Calculations on S4 Se2 Sn2 Ti1 (space group P-3m1, #164) (under biaxial strain of +1.6% in the (0001) plane) with PBE+D3(BJ) (remark: doubtful: the gap is so narrow that the bands may be inverted) yield a directional harmonic mean hole mass ⟨1/mh*⟩⁻¹ of 0.645 m₀.